First-principles data

Formula & Space group & Method & Remark & Result \\
\hline
TaC & Fm-3m & PBEsol + non-self-consistent spin-orbit coupling on rescaled r²SCAN geometries & not checked against measurements & bulk ballistic conductance per area at 300 K (along [1-10]) 1.08 ×10¹⁵ S/m² \\
Pt2Al3 & P-3m1 & PBEsol + non-self-consistent spin-orbit coupling on rescaled r²SCAN geometries & not checked against measurements & bulk ballistic conductance per area at 300 K (along [01-1-1]) 0.427 ×10¹⁵ S/m² \\